Computed values

Q: What does PBEsol give for Mn2IrCo2PtAl2 in P-4m2?
A: The single-crystal elastic constant C13 is 183.6 GPa, the single-crystal elastic constant C33 is 283.7 GPa, the single-crystal elastic constant C44 is 137.7 GPa, the maximum local spin moment is 3.171 μ_B, the isotropic Poisson ratio (VRH) is 0.316 and the longitudinal acoustic velocity (polycrystalline average) is 5.550 km s⁻¹.